[r2SCAN+rVV10] Ca2PI (R-3m), at 300 K: κ_ph ∥ a = 3.5 W/(m K), κ_ph ∥ b = 3.5 W/(m K), c-axis phonon thermal conductivity k_ph = 2.0 W/(m K)
[r2SCAN+rVV10] ScSbS3 (P21/m), at 600 K: phonon frequency at 50% of cumulative κ_lat (grain size 100 nm) = 51 cm-1, phonon frequency at 90% of cumulative κ_lat (grain size 100 nm) = 169 cm-1
[DFT-r2SCAN] BaAs2O6 (C2/c): per cent change in a-axis length for a unit-cell volume change of 1 per cent = 0.34, Δb/b (%) per 1% ΔV/V = 0.26, Δc/c (%) per 1% ΔV/V = 0.18
[DFT-r2SCAN] B4C (boron carbide) (Cm): ε_∞ = 6.77, ionic permittivity = 1.04, optical index n = 2.60, double refraction = 0.040, below-gap reflectance = 0.198, high-frequency polarizability α_∞ = 5.67 Å³ per formula unit [lab value: B4C (trigonal, R-3m): refractive index = 3.231 (at 589 nm)]